First-principles data

BrI (space group Cmcm) / PET-MAD-S 1.6+D3(BJ) (machine-learned potential) / mean atomic volume: 36.3 Å³/atom
NiCo2RuGe2 (space group P3m1) / r2SCAN (remark: doubtful) / mean atomic volume: 12.1 Å³/atom